Computed values

formula & symmetry & system & method & remark & result \\
\hline
hafnia & #29 & complex of an Al atom occupying a Hf lattice site and an Y atom occupying a Hf lattice site (AlHf–YHf), ground-state structure at each charge state q & HSE & its two charges lie on unlike sites or axes; not checked against measurements & defect level E(0/-2) − E$_v$, hydrostatic strain with ΔV/V₀ = -1.5% 1.467 eV; defect level E(0/-2) − E$_v$, hydrostatic strain with ΔV/V₀ = +1.5% 1.505 eV; (0/-2) charge transition level above the VBM at -2% biaxial strain in the (001) plane 1.433 eV; (0/-2) charge transition level above the VBM at -1% strain under uniaxial stress along [100] 1.482 eV; (0/-2) charge transition level above the VBM at +1% strain under uniaxial stress along [100] 1.488 eV \\
fluorine-doped GeO$_2$ in the rutile (P42/mnm) structure (F on 1.04% of O sites, 7.5×10²⁰ F atoms per cm³) & - & periodic dopants in the neutral charge state, lattice vectors of the r2SCAN-relaxed undoped host, spin-orbit effects omitted & r²SCAN & the same calculation in HSE06 missed its lab check & calculated change in the gap between the host-like VBM and CBM on doping -0.040 eV \\
gaseous GaCl2(OH) & - & name: dichloro(hydroxo)gallium & binary-encounter-Bethe (BEB) theory on G0W0 levels//ωB97X-D3(BJ) & not checked against measurements & E(σ$_{max}$) for electron-impact ionization 80 eV \\
amorphous In-Ga-O with In:Ga = 1:1 & - & O atom (bonded to 2 In and 1 Ga; 3.12 Å from the defect) at an O vacancy holding one H (charge +1; as H on metal; the missing O was bonded to 3 In and 1 Ga; nearest metals In at 2.5 Å, In at 2.5 Å, In at 2.7 Å, Ga at 2.7 Å and In at 3.0 Å) & HSE06 on r2SCAN geometries & such values missed their lab check; a learned potential made the glass; includes a lasting rearrangement of the glass; the sign means little, as η is near 1 & nuclear quadrupole coupling constant C_Q of ¹⁷O 4.55 MHz \\
monoclinic ZrO2 & P21/c & interstitial N, net spin 1 μB at charge +4 and 0 μB at charge +3, in a metastable form at charge +3 & HSE & one charge is never the lowest (negative U); the host also self-traps holes; from an extrapolated curve; such barriers missed their lab check, and real ones can be far lower & classical thermal barrier for hole capture from the 1D configuration-coordinate model, starting charge state +3 0.11 eV; ΔE$_b$ for h⁺ capture (Marcus), initial charge state +3 0.12 eV \\
the reaction HMe-amd* → Me-amd* + H* on Al/Ru-terminated RuAl(110) & - & HMe-amd: N,N'-dimethylacetamidine, Me-amd: N,N'-dimethylacetamidinate & harmonic transition-state theory on r2SCAN+rVV10//rev-vdW-DF2 & the same calculation in rev-vdW-DF2 missed its lab check on barriers; the slab's lower magnetic state isn't used & log10(k$_f$/s⁻¹) at 200 °C 5.9; log10(k$_f$/s⁻¹) at 300 °C 7.4; log10(k$_f$/s⁻¹) at 400 °C 8.5; 300 °C reverse rate constant per site at unit coverages, log10(k/s⁻¹) 1.7; log10 γ at 300 °C, γ = reaction probability per gas-surface collision 0.0 \\
amorphous In-Zn oxide (In:Zn = 1:1) & - & O atom (bonded to 4 In; 2.73 Å from the defect) at an O vacancy holding two H (charge 0; as two H on metals; the missing O was bonded to 2 In and 2 Zn; nearest metals Zn at 2.0 Å, In at 2.1 Å, Zn at 2.5 Å, In at 2.7 Å and In at 3.4 Å) & r²SCAN & not checked against measurements; a learned potential made the glass; the structure isn't a minimum in HSE06; with the core hole its sign may differ & initial-state O 1s core-level binding energy shift relative to the O average in the defect-free film -0.04 eV; initial-state ΔBE(O 1s) vs. the same atom without the defect -0.13 eV \\
SrHfO$_3$ (perovskite, 8 f.u. cell, 1 Ce in place of Hf) & - & stress-free P$\bar{1}$ reference state, axes a$_{pc}$ ≤ b$_{pc}$ ≤ c$_{pc}$, monodomain at 0 K, fixed-strain boundary conditions & GGA-PBEsol & not checked against measurements & dielectric constant along a between fields of ±1 MV/cm 34.5; electric-field-induced polarisation in the a direction at 1 MV/cm 2.96 μC cm⁻²; W$_{st}$ (1 MV/cm, E ∥ a) 1.48 J/cm³ \\
intermediate of the gas-phase ligand exchange TaH3Cp2 + AlCl3 → TaH3CpCl + AlCpCl2 & - & S = 0, new bonds formed and old bonds not yet broken & ωB97X-D3(BJ) & - & ΔS with respect to the free reactants at 298 K and 1 bar -164.0 J/(mol K); Ta···Al separation in the additional bonding contact between the reactants 3.04 Å; Ta-Al MBO (additional reactant–reactant bond) 0.24; H···Al separation in the additional bonding contact between the reactants 1.68 Å; H-Al MBO (additional reactant–reactant bond) 0.35; net Hirshfeld charge on the first reactant moiety 0.27 e \\
beta-Ga2O3 & C2/m & Bi on Ga's site, charge +1, spin 1/2, on the Ga site with 6 O at a mean 2.00 Å, about Cs symmetry, nucleus: O with 2 Ga at 1.84 Å and 1 Bi at 2.14 Å, 2.14 Å from the atom with the most spin & r2SCAN on HSE06 geometries & in a test radical the isotropic part was over 25% off the all-electron value & a$_{iso}$(¹⁷O) -94.7 MHz; anisotropic ¹⁷O hyperfine coupling constant b (A∥ = a + 2b) -18.3 MHz \\
tetragonal P42/nmc ZrO$_2$ with Mg and W substituting 6.25% and 6.25% of the cations, respectively & - & zero stress, one Zr$_{28}$Mg$_2$W$_2$O$_{64}$ special quasirandom structure (SQS) & r2SCAN+rVV10 & the tetragonal cell is distorted, and is tetragonal only on average & effective coordination number (ECN) of Mg 5.4; mean bond length of magnesium atoms 2.114 Å; effective coordination number (ECN) of Zr 6.4; mean bond length of zirconium atoms 2.138 Å; effective coordination number (ECN) of W 5.2; mean bond length of tungsten atoms 1.883 Å \\
In-Ga-Zn oxide (amorphous, 2:3:1 metal atomic ratio) & - & Ga atom (neighbours O at 1.80, 1.85, 1.88 and 1.90 Å; nearest metal Ga at 3.18 Å), melt-quench model no. 5, without defects & LAK ΔSCF on r2SCAN geometries & not checked against measurements; a learned potential made the glass & core-electron binding energy shift ΔCEBE of Ga 2p from the Ga mean in the defect-free film -0.20 eV \\
α-cristobalite SiO2(101) with 4.9 single silanols per nm² & - & loss peak (mostly the O-H stretch of hydrogen-bonded OH bonded to Si; the highest in wavenumber of 3 such) in the infrared difference spectrum (after less before, reacting groups only, field normal to the surface, 20 cm-1 line width) of the step Si-O-H* + HfCl4 → Si-O-HfCl3* + HCl (earlier: SiCl4 binds at O-H and loses Cl as HCl, then H2O replaces the grafted group's Cl with OH, releasing HCl (three times)), 1.6 nm² cell & r2SCAN+rVV10 & not checked against measurements; the product may have lower forms & infrared (IR) absorption intensity lost per simulation cell, as for one line of the same height 130 km/mol \\
gas-phase dissociative electron attachment e⁻ + SnCl2(SMe2) → SnCl(SMe2) + Cl⁻ & - & - & CCSD(T)//ωB97X-D3(BJ) & not checked against measurements & thermodynamic threshold (T = 0 K) 0.50 eV \\
mixed OH/H termination of Si$_{0.5}$Ge$_{0.5}$(100), with OH on the dimer Si and H on the dimer Ge, on alternate sides of the row & - & etch step (*GeH)(*Si)2Si(OH) + H2O(g) → (*Si)2Si(OH)2 + *GeH2 (H2O breaking the Si-Ge dimer bond), site Si initially bonded to O (1.66 Å), Si (2.35 Å), Si (2.37 Å) and Ge (2.47 Å), 1.22 nm² cell & transition-state theory on rev-vdW-DF2//r2SCAN+rVV10 & r2SCAN+rVV10 missed its lab check on barriers; one random arrangement of the alloy & log10 of the rate of passing over the activation barrier in s⁻¹ per available site, gas reactant at 1 Torr, 25 °C -9.9; log10 of the rate of passing over the activation barrier in s⁻¹ per available site, gas reactant at 1 Torr, 250 °C -4.7; log10 of the rate of passing over the activation barrier in s⁻¹ per available site, gas reactant at 1 Torr, 600 °C -1.8; base-10 logarithm of the forward rate constant in s⁻¹ at 25 °C, with the adsorbed state as the initial state -8.8; base-10 logarithm of the forward rate constant in s⁻¹ at 250 °C, with the adsorbed state as the initial state 0.2; base-10 logarithm of the forward rate constant in s⁻¹ at 600 °C, with the adsorbed state as the initial state 4.9 \\
arsenic selenide & #12 & Co at an interstitial site (Co$_{i}$) & r2SCAN+rVV10 with HSE06 band edges & a lower state may be missing; a further charge may be stable; a charge may not be stable; this method missed its lab check & highest thermodynamically stable charge state 3 e; lowest thermodynamically stable charge state -1 e \\
wurtzite aluminum nitride & - & complex of a Sc atom occupying an Al lattice site and an Al vacancy (ScAl–VAl), ground-state structure at each charge state q & HSE & not checked against measurements & ΔE$_f$ (q = -2, E$_F$ = E$_{VBM}$) at a hydrostatic volume change ΔV/V$_0$ = -1.5% 216 meV; ΔE$_f$ (q = -2, E$_F$ = E$_{VBM}$) at a hydrostatic volume change ΔV/V$_0$ = +1.5% -229 meV; ΔE$_{form}$ (-2% biaxial strain, (001) plane, q = -2, E$_F$ at VBM) 1023 meV; ΔE$_{form}$ (+2% biaxial strain, (001) plane, q = -2, E$_F$ at VBM) -1195 meV; change in defect formation energy at -1% strain under uniaxial stress along [100] for charge state -2, most favorable orientation, Fermi level at the VBM 186 meV; change in defect formation energy at +1% strain under uniaxial stress along [100] for charge state -2, most favorable orientation, Fermi level at the VBM -221 meV \\
adlayer of tmeda on Al-terminated Ni2Al3(10-11) & - & 1.21 nm² cell, tmeda: tetramethylethylenediamine & rev-vdW-DF2 & - & work function of the adsorbate-covered surface at 0.8 per nm² 2.46 eV; average QTAIM (Bader) charge per adsorbate at 0.8 nm⁻² -0.33 e; work function of the adsorbate-covered surface at 1.7 per nm² 2.22 eV; average QTAIM (Bader) charge per adsorbate at 1.7 nm⁻² -0.29 e; work function of the adsorbate-covered surface at 2.5 per nm² 1.83 eV; average QTAIM (Bader) charge per adsorbate at 2.5 nm⁻² -0.21 e \\
ordered Ga$_{0.875}$Al$_{0.125}$As & #216 & Cu atom occupying an Al lattice site (CuAl), ordered phase of the alloy & r²SCAN & the spin is unsure & number of unpaired electrons in the 0 charge state 2; number of unpaired electrons in the -1 charge state 1; number of unpaired electrons in the -2 charge state 0.0; Cu site-projected magnetic moment inside the PAW augmentation sphere, defect charge 0 0.28 μB; Cu site-projected magnetic moment inside the PAW augmentation sphere, defect charge -1 0.18 μB \\
gas-phase dissociation Cu(OH)(iPr-amd)⁻ (rearranged) → Cu(iPr-amd) + OH⁻ & - & iPr-amd: N,N'-diisopropylacetamidinato & ωB97M-V//ωB97X-D3(BJ) & not checked against measurements; the double hybrid and the other functionals disagree & energy of dissociation at 0 K 3.75 eV \\
Si$_3$H$_8$* → SiH$_3$SiH$_2$* + SiH$_3$* on silicon-terminated tetragonal MoSi$_2$(112) with 6.5 preadsorbed Br/nm² & - & lateral cell area: 1.24 nm² & harmonic transition-state theory on optB88-vdW//rev-vdW-DF2 & the same calculation in rev-vdW-DF2 missed its lab check on clean surfaces' barriers; the surface itself rearranges; the layer rearranges into a higher form than its reference, and a lower one may exist; the layer has a lower arrangement that the search missed; the barrier may be too high, as the path starts above the reactants' lowest state & 300 °C reverse rate constant per site at unit coverages, log10(k/s⁻¹) -3.5 \\
In-Ga-Zn oxide (amorphous, 2:1:1 metal atomic ratio) & - & O atom (neighbours Ga at 1.80 Å (which has 4 O), Zn at 2.07 Å (5 O), In at 2.12 Å (5 O)), pristine structure from quench run 6, 1 eV line broadening, absolute energy scale set by the measured peak of ZnO & r2SCAN with a full core hole & such values missed their lab check; a learned potential made the glass & E$_{onset}$ (O K-edge, σ = 0.25 Mb) 531.75 eV; centroid energy of the O K-edge absorption spectrum between 528 and 548 eV 538.25 eV; photon energy of the 1st of 2 absorption maxima at the oxygen K edge 534.5 eV; O K-edge absorption peak energy (2nd of 2 peaks) 538.4 eV \\
the gas-phase silylation Ti(N(CH3)2)4 + SiH2Cl2 → Ti(N(CH3)2)3(SiHCl2) + HN(CH3)2 & - & - & PW6B95-D3(BJ)//ωB97X-D3(BJ) & not checked against measurements; part of the path wasn't followed, so the barrier may be higher & enthalpy of the singlet transition state for step 2 of 2 relative to the separated reactants at 298 K 56.8 kJ mol⁻¹ \\
rhodium metal & #225 & pair of substitutional ruthenium (replacing rhodium) and interstitial oxygen atoms, supercell, N$_{sites}$ = 108 & PBEsol on rescaled r2SCAN geometries & not checked against measurements; only an order of magnitude, with no vibrational entropy & equilibrium log₁₀[c$_{pair}$/(c$_1$ c$_2$)] in dilute solution at 100 °C (c$_1$ and c$_2$ for unpaired atoms, all concentrations per host atom) 2.5; equilibrium log₁₀[c$_{pair}$/(c$_1$ c$_2$)] in dilute solution at 400 °C (c$_1$ and c$_2$ for unpaired atoms, all concentrations per host atom) 1.8 \\